Calculated properties

* RbPO3 (Cmcm): DFT-r2SCAN B0 24 GPa
* Rh3O5(OH) (Pmn2_1): DFT-r2SCAN B0 216 GPa
* Ni9Cu3Ge10Si2 (Pm): DFT-PBEsol B0 138 GPa
* CsSnI3 (Pnma): DFT-r2SCAN B0 16 GPa
* Hf17Pd6Cu2 (I4/mmm): DFT-PBEsol B0 141 GPa
* ordered Hg0.2Zn0.8Se (P2_1): r²SCAN+rVV10 B0 64 GPa
* HfAsTe (Immm): r²SCAN+rVV10 B0 93 GPa
* HfW4C5 (R-3m): DFT-r2SCAN B0 366 GPa
* NiPd4Au6 (C2/m): DFT-PBEsol B0 189 GPa
* Co5Ir2Ga (Cmmm): DFT-r2SCAN B0 213 GPa
* K3BaNb2Mo2O12 (Fdd2): DFT-PBEsol B0 196 GPa
* MnFe3In4O12 (Pmmn): r²SCAN+U+rVV10 B0 190 GPa
* Y3Co13Al2 (Cmmm): DFT-r2SCAN B0 136 GPa
* TiGeO3 (R-3): DFT-r2SCAN B0 36 GPa
* CuGaVO5 (Pnma): r²SCAN+U B0 123 GPa
* Ti2MoFe6 (R-3m): DFT-r2SCAN B0 158 GPa
* MnRhGe (P6_3/mmc): DFT-r2SCAN B0 158 GPa
* SrSn2Sb2As2 (R-3m): DFT-r2SCAN B0 41 GPa
* Fe6In7GaO21 (P2_1/m): r²SCAN+U B0 189 GPa
* Li3LaGa2 (C2/m): DFT-r2SCAN B0 37 GPa
* K2GeSiB6 (R3m): DFT-r2SCAN B0 96 GPa
* FeRuO4 (I4_1md): DFT-r2SCAN B0 187 GPa
* Fe2TcO5 (C2/c): r²SCAN+U B0 206 GPa
* MgTi3Mn2Pd2 (P4/mmm): r²SCAN+rVV10 B0 156 GPa
* TiMoC2 (R-3m): DFT-r2SCAN B0 308 GPa
* Sc2Co3Si (P63/mmc): DFT-PBEsol B0 171 GPa
* PbSn3Se4 (Pm-3m): r²SCAN+rVV10 B0 55 GPa
* Mn2Co4Si (R-3m): DFT-r2SCAN B0 162 GPa
* Mg2HgCdTe4 (Pmn2_1): r²SCAN+rVV10 B0 40 GPa
* Hf2V2C3 (C2/m): DFT-r2SCAN B0 215 GPa
* MnCr5N3 (Cm): DFT-r2SCAN B0 136 GPa
* YAu2O4 (C2/c): DFT-r2SCAN B0 159 GPa